Computed values

Within r2SCAN+rVV10, the etch step (*O)2(*S)SiF + HF(g) + NH3(g) → (*O)(*S)SiF2 + *OH + NH3(g) (HF breaking the Si-O back bond, with NH3 as the proton's relay; S in place of one of the site's O neighbours) on hydroxylated α-cristobalite SiO2(101) surface with a single-silanol density of 4.9 OH/nm² (1.63 nm² cell) (remark: not checked against measurements; a proton is already shared or passed in the adsorbed state) is found to have a total co-adsorption energy of the two molecules in the initial state, negative for binding of -1.75 eV.
Within RPBE//rev-vdW-DF2, the reaction Co(iPr-amd)2* → Co(CH3CH(CH3)NC(CH2)NCH(CH3)CH3)(iPr-amd)* + H* on Si-terminated CoSi2(111) precovered with 4.0 I per nm² (1.49 nm² cell, iPr-amd: N,N'-diisopropylacetamidinate) (remark: may be bound too weakly, as this method favours another spin; the reactant is unbound in this method, so this means little) is found to have a forward activation barrier from the adsorbed reactant of 2.29 eV.
Within LAK on r2SCAN geometries, an O atom (bonded to 1 In and 3 Zn; 2.90 Å from the defect) at an O vacancy (charge +2; the missing O was bonded to 1 In and 3 Zn; nearest metals Zn at 1.7 Å, Zn at 1.9 Å, Zn at 2.5 Å, In at 2.7 Å and Zn at 3.3 Å) in amorphous In-Zn oxide (In:Zn = 1:5) (remark: such values missed their lab check; a learned potential made the glass; includes a lasting rearrangement of the glass; the sign means little, as η is near 1) is found to have a C_Q (e²qQ/h) of ¹⁷O of 1.85 MHz.
Within ωB97X-D3(BJ), the gas-phase ligand exchange Ir(Me-amd)(CO)2 + Si2H6 → IrH(CO)2 + CH3NC(CH3)N(CH3)SiH2SiH3 (Me-amd: N,N'-dimethylacetamidinate) is found to have a change in entropy from reactants to products at 298 K and 1 bar of 22.2 J/(mol K) and a zero-point vibrational energy contribution to the heat of reaction of 2.6 kJ mol⁻¹.
The Ge(Ga)–P(N) center in wurtzite GaN (charge +1, Cs symmetry, local vibrational mode: the 2nd highest of 3, in a phonon gap) was studied in r2SCAN (remark: its lab check passed, but had no case like this), where its harmonic wavenumber ν̃ equals 470 cm⁻¹.
An O atom (bonded to 2 In and 2 Ga at 1.84 to 2.30 Å) in In-Ga-Zn oxide (amorphous, 2:3:1 metal atomic ratio) (defect-free, quenched sample 8) was studied in LAK on r2SCAN geometries (remark: such values missed their lab check; a learned potential made the glass; the sign means little, as η is near 1), where its C_Q (e²qQ/h) of ¹⁷O equals 3.21 MHz.
A C atom (in C2H5O; bonded to 3 H and C) of reacted EtOH (split into C2H5O (on Ta) and H (on Ta)) on bare θ-TaN(0001), ending in Ta (coverage 1.12 per nm²) was studied in r2SCAN+rVV10 (remark: the surface is metastable, as it has a lower form; other products may be lower), where its d(C–H) equals 1.09 Å, its length of the C–C bond equals 1.50 Å and its height above the topmost non-hydrogen atom of the adsorbate-free surface equals 3.5 Å.
The S(Si)–Zn(Si) center in c-Si (charge +1, spin 1/2, about Cs symmetry, nucleus: Si with 4 Si at 2.35 to 2.36 Å, 3.81 Å from the atom with the most spin, mean of 2 alike, the higher in isotropic coupling's size of 2 such) was studied in r2SCAN on HSE06 geometries (remark: probably depends on the cell's size), where its spin density integrated over the atom's Voronoi cell equals 0.018 electrons.
Randomly placed Ta atoms on Cu sites in Cu (space group Fm-3m) (5.8 per 100 lattice sites) was studied in PBEsol, where its root mean square deviation (RMSD) of atomic positions from the lattice sites equals 0.07 Å and its maximum principal strain across cells, referenced to the volume-matched perfect crystal, with an uncertainty of up to 2 percentage points equals 0.4 %.
The Te(As)–H(i) center in ZB GaAs (in its lowest form at each charge) was studied in r2SCAN, where its relaxation volume of the defect with charge 0 equals 15.7 Å^3, its slope of the defect formation energy versus biaxial strain in the (001) plane (tensile positive) for charge state 0 equals -81 meV/%, its rate of change of the formation energy with uniaxial-stress tensile strain along [110], q = 0, lowest value over orientations equals -42 meV/% and its maximum ∂E_form/∂ε over orientations, uniaxial tension along [110] with lateral relaxation, charge state 0 equals -38 meV/%.
Within rev-vdW-DF2, Al(acac)Cl adsorbed on Al/Ru-terminated RuAl(110) (acac: acetylacetonate) is found to have a shortest interfacial Al–Ru bond, adsorbate Al to surface Ru of 2.47 Å, a shortest bond from adsorbate Al to surface Al of 2.77 Å, a shortest interfacial C–Ru bond, adsorbate C to surface Ru of 2.19 Å, a shortest interfacial H–Ru bond, adsorbate H to surface Ru of 1.84 Å, a shortest interfacial C–Al bond, adsorbate C to surface Al of 2.51 Å and a shortest interfacial O–Al bond, adsorbate O to surface Al of 1.95 Å.
Within r2SCAN+rVV10 on rescaled r2SCAN geometries, one C atom captured by the Ti monovacancy in Ti5Si3 (space group P63/mcm, no. 193) (the lowest of the inequivalent Ti sites, C next to 5 Ti, including the vacancy's formation, C taken from CH4 with release of H2, removed Ti referred to the pure element) (remark: not checked against measurements; a site further from the vacancy may bind it more) is found to have a solution energy without ZPE correction of 3.66 eV and an energy of dissolution (r2SCAN ZPVE included) of 3.08 eV.